Calculated properties

* Au2NiFe (P4mm, no. 99): DFT-PBEsol unit-cell edge length a 2.771 Å, c-axis length 7.316 Å
* InCuSi2O6 (R3, no. 146), Sb dopant on a Si site (site 1 of 2), 1 in every 8 substituted: revTPSS (remark: doubtful: it includes the strain energy of another functional's geometry) ΔE_sub 5.33 eV